Computed values

We ran HSE06 hybrid DFT on V4ZnC2As (No. 187) (ε_[11-20] = -1.5%, uniaxial) and found that its volume is 11.6 Å³/atom.
We ran r2SCAN meta-GGA on In3AlNP3 (No. 156) and found that its density is 4.571 g/cm³, its mean distance to the nearest neighbour is 2.347 Å, its lattice constant a is 3.936 Å, its lattice constant c is 12.95 Å and its mean distance from the P site to its 4 nearest neighbours is 2.463 Å.
We ran PET-OMAD-S (machine-learned potential) on Ag3CuSe2 (No. 155) ((11-20) in-plane biaxial strain of -1.5%) and found that its energy relative to the unstrained cell is 2.837 meV/atom and its mean in-plane stress, positive in tension is -1.552 GPa.
When Ti4Ni2Si3Ge (Amm2) is calculated with HSEsol, the computed band gap is 0.00 eV.
When Cs2MnF6 (cesium hexafluoromanganate(IV)) (No. 164) ((0001) in-plane biaxial strain of -2%) is calculated with PET-OMat-S (machine-learned potential), the volume is 19.0 Å³/atom.
We ran PET-MAD-S 1.6 (machine-learned potential) on Ba5AuZn4 (No. 123) (ε_[100] = -0.75%, uniaxial) and found that its volume is 33.1 Å³/atom.
When Ca2ScIn9 (No. 139) is calculated with r2SCAN meta-GGA, the volume is 24.5 Å³/atom.
When CoPt2Ni8 (No. 12) ((010) in-plane biaxial strain of -0.5%) is calculated with PET-OMat-S (machine-learned potential), the energy relative to the unstrained cell is 0.435 meV/atom and the mean in-plane stress, positive in tension is -1.208 GPa.
When ordered Sc0.8Ga0.2N (No. 119) is calculated with DFT (PBEsol), the bulk modulus is 153 GPa.
We ran DFT-LDA on SrCa2As2 (No. 164) and found that its computed band gap is 1.35 eV.
When high-temperature tetragonal La2NiO4 (shear strain of +1.8% between the [100] and [001] directions) is calculated with r2SCAN meta-GGA (remark: not the ground state), the mean distance to the nearest neighbour is 2.130 Å, the shortest distance from Ni to its first shell of neighbours is 1.942 Å and the longest distance from Ni to its first shell of neighbours is 1.942 Å.
We ran mBJ on PbSrTi2O6 (No. 123) (6 GPa) (remark: doubtful) and found that its hole mass (harmonic mean over directions) is 0.940 m_e.
When CuGaTe2 (copper gallium telluride) (No. 6) ((001) in-plane biaxial strain of -1.6%) is calculated with rev-vdW-DF2, the density of states within about 0.2 eV of the Fermi level is 0.084 states/eV per atom, the energy relative to the unstrained cell is 3.037 meV/atom and the mean in-plane stress, positive in tension is -1.151 GPa.
We ran BEEF-vdW on RuSiO4 (No. 65) and found that its formation energy is -1.72 eV/atom.
We ran DFT-LDA on Cu2ZnGeS4 (copper zinc germanium sulfide) (No. 40) (with the lattice vectors of Cu2ZnSnS4) and found that its density of states within about 0.4 eV of the Fermi level is 0.326 states/eV per atom.
When Co8Ru (No. 139) is calculated with MACE-MPA-0 (machine-learned potential), the shear modulus (Hill average) is 106.4 GPa, the Young's modulus (Hill average) is 271.3 GPa, the elastic constant C11 is 366.7 GPa, the elastic constant C12 is 84.39 GPa, the elastic constant C13 is 154.0 GPa and the elastic constant C33 is 295.2 GPa.
When K2Zr2O5 (No. 12) (with the lattice vectors of K2Ti2O5) is calculated with HSE06+BSE, the binding energy of the lowest direct exciton is 1.282 eV, the energy of the lowest bright exciton is 4.242 eV, the reflectance at 589 nm is 9.552 % and the refractive index at 589 nm is 1.895.
When Y2RuZnC (No. 123) is calculated with DFT (PBEsol), the elastic constant C33 is 407.0 GPa, the elastic constant C44 is 47.39 GPa, the Poisson's ratio (Hill average) is 0.266, the longitudinal speed of sound in a polycrystal is 5.684 km/s, the transverse speed of sound in a polycrystal is 3.208 km/s and the elastic Debye temperature is 402.1 K.
We ran WC on CsPbSiO3F (P-6m2) and found that its formation energy is -1.99 eV/atom.
When MgB2GeO6 (No. 148) (shear strain of +3% between the [1-100] and [0001] directions) is calculated with GW (G0W0@r²SCAN), the computed smallest direct gap is 7.839 eV.
We ran DFT (PBEsol) on TiRuAl (No. 38) (ε_[001] = -1.5%, uniaxial) and found that its density of states within about 0.4 eV of the Fermi level is 1.018 states/eV per atom, its energy relative to the unstrained cell is 2.272 meV/atom and its uniaxial stress, positive in tension is -3.007 GPa.
We ran BEEF-vdW on CoNiPt2 (No. 47) (Pmmm chemical order, 50% hetero-pairs) (remark: doubtful: it includes the strain energy of another functional's geometry) and found that its energy relative to the Pmmm order with 17% unlike pairs is -6.485 meV/atom.
We ran DFT-LDA on MoPtAu (Cmmm) and found that its density of states within about 0.2 eV of the Fermi level is 0.734 states/eV per atom.
We ran MACE-MPA-0 (machine-learned potential) on Co4PdNi (No. 187) and found that its shear modulus (Hill average) is 88.46 GPa, its Young's modulus (Hill average) is 229.9 GPa, its elastic constant C11 is 325.1 GPa, its elastic constant C12 is 151.5 GPa, its elastic constant C13 is 101.8 GPa and its elastic constant C33 is 358.1 GPa.
We ran MS2 on Hf4WN4 (No. 87) (remark: doubtful: it includes the strain energy of another functional's geometry) and found that its formation energy is -1.47 eV/atom.
When Si4CSn2Ge (No. 1) (Cm chemical order, 100% hetero-pairs) is calculated with HSE06 hybrid DFT, the computed band gap is 0.00 eV.
When Na4In4As3P (No. 1) is calculated with MACE-MPA-0 (machine-learned potential), the formation energy is -0.34 eV/atom.
We ran optB88-vdW on C10H6Cl2N2S2 (No. 2) (1 GPa) and found that its mean electron effective mass is 0.86 m_e.
When TiCu2 (No. 63) (ε_[001] = -0.75%, uniaxial) is calculated with r2SCAN meta-GGA, the lattice constant a is 7.929 Å, the lattice constant b is 4.532 Å, the lattice constant c is 4.344 Å, the density is 7.444 g/cm³, the mean distance to the nearest neighbour is 2.555 Å and the shortest distance from Ti to its first shell of neighbours is 2.565 Å.
When TiCr2NbO8 (No. 21) (with the lattice vectors of TiV2NbO8) is calculated with r2SCAN meta-GGA, the net magnetic moment is 0.42 μB/atom.
When SrSiF6 (strontium hexafluorosilicate) (No. 148) is calculated with HSE06 hybrid DFT (remark: doubtful: it relaxed to a cell whose proportions differ from the given one's by over 8%), the onset of strong absorption (10 per μm) is 10.73 eV, the reflectance at 589 nm is 1.769 %, the refractive index at 589 nm is 1.307, the extinction coefficient at 589 nm is 0.000, the refractive index at 193 nm is 1.344 and the extinction coefficient at 193 nm is 0.000.
We ran r²SCAN+rVV10 on Ge2H12B2N2 (No. 14) (remark: doubtful) and found that its lattice constant b is 7.627 Å, its lattice constant c is 10.82 Å and its β of the conventional cell is 113.3 °.